Calculated properties

Task: estimate the r2SCAN on HSE06 geometries result for the Zn–Ca complex (ZnGa–CaGa) in wurtzite GaN (charge -1, spin 1/2, about Cs symmetry, nucleus: N with 3 Ga at 1.91 to 1.92 Å and 1 Zn at 2.00 Å, 3.11 Å from the atom with the most spin, mean of 2 alike).
Answer: quadrupole coupling eQVzz/h of ¹⁴N -0.68 MHz and net spin on the atom (in its Voronoi cell) 0.034 electrons